Calculated properties

AlPSe2S2 in C2; BSE on r2SCAN; S K-edge linear dichroism: 0.48 Mb; redshift of the first sulfur K-edge peak from the conduction band onset by the Bethe-Salpeter equation: 1.8 eV
SnAlAgS₄ in Imma; BSE on r2SCAN; S K-edge linear dichroism: 0.33 Mb; redshift of the first sulfur K-edge peak from the conduction band onset by the Bethe-Salpeter equation: -0.1 eV